{"formula": "Sn2MgGeO4", "sg": "Pm, no. 6", "xc": "r2SCAN+rVV10", "electron effective mass [electron masses]": 0.36}
{"formula": "CdCl2", "case": "sheet", "xc": "LDA", "ionization energy [eV]": 8.07}